Simulation summary

We ran PBEsol on Nb₃CN₂ (P6̄2m) and found that its C33 is 813.4 GPa, its C44 is 182.1 GPa, its Poisson's ratio (Voigt–Reuss–Hill average) is 0.244, its vL (polycrystal) is 8.470 km s⁻¹, its transverse wave speed cT in a polycrystalline solid is 4.928 km s⁻¹ and its Debye temperature ΘD from the average sound velocity is 736.0 K.

When the Pb(Ag) defect in Rb₂AgBr₃ (rubidium silver bromide) (Pnma) (1 of 8 replaced) is calculated with r2SCAN+rVV10 (remark: doubtful: it includes the strain energy of another functional's geometry), the substitution energy E_sub is 1.1 eV.

We ran rev-vdW-DF2 on a (110) slab of PtAgCu₂ intermetallic (P4/mmm) (3.9 Å thick film) (remark: doubtful) and found that its D(E) averaged from about 0.2 eV below to about 0.2 eV above EF is 0.453 states/eV per atom.

We ran PBEsol on the Zn(Al) defect (5-fold site) in YAg₂Al₂ intermetallic (Cmme) (1 of 12 replaced) and found that its substitution energy E_sub is 0.4 eV.

When Zr4RhGe (I422) is calculated with PBEsol (remark: without LO-TO splitting), the highest-frequency Γ mode without LO–TO splitting is 245 cm^-1.

We ran PBEsol on the H(O) defect (next to 1 Si) in SnGeSi₂O₈ (P4̄) (1 of 16 replaced) and found that its lattice parameter a is 5.077 angstrom, its lattice parameter c is 7.867 angstrom, its mean shortest interatomic distance from the doping site is 1.525 angstrom and its relative variation of the volume per atom is 1.692 %.

When V₂Ni₃ intermetallic (Cmcm) is calculated with MACE-MPA-0 (machine-learned potential), the volume per atom is 12 Å³/atom.

We ran PBEsol on a (110) thin film of BaPdTe (barium palladium telluride) (film thickness ~11 Å, plane indexed on the ordered lattice) and found that its ionization potential (IP) is 3.5 eV.

We ran PET-OMat-S (machine-learned potential) on a (110) slab of Mg₄ScZn₅ intermetallic (P4/mmm) (4.6 Å thick film) (remark: doubtful: the cells may differ in a second way, such as a distortion that only some of them made, so their differences needn't come from the stated change) and found that its surface energy per unit area is 0.7 J/m^2.

When the Ti(W) defect (site 1 of 4) in Ta₂W₄CN₅ (P3m1) (6.25% Ti-doped) is calculated with r2SCAN, the D(E) averaged from about 0.4 eV below to about 0.4 eV above EF is 0.312 states/eV per atom.

We ran r2SCAN on a (100) slab of TiMo₈ intermetallic (C2/m) (6.0 Å thick film) and found that its WF is 4.0 eV.

When La₃Pt₄Ga₄ intermetallic (Immm) is calculated with HSE06, the volume per atom is 21 Å³/atom.

We ran PBEsol on a (110) thin film of TaNbWMo intermetallic (film thickness ~9 Å) and found that its D(E) averaged from about 0.2 eV below to about 0.2 eV above EF is 0.886 states/eV per atom.

When TiMo₂GaC₂ (titanium molybdenum gallium carbide) (P6₃/mmc) is calculated with PBEsol, the D(E) averaged from about 0.4 eV below to about 0.4 eV above EF is 0.432 states/eV per atom.

We ran OFR2 on a (101) slab of Zr₂PdZn₂ intermetallic (P4/mbm) (10.0 Å thick film) and found that its D(E) averaged from about 0.2 eV below to about 0.2 eV above EF is 0.831 states/eV per atom.

When the Se(Te) defect (site 3 of 4) in GeBi₄Te₇ (P3̄m1) (1 of 21 replaced) is calculated with rVV10, the substitution energy E_sub is -0.2 eV.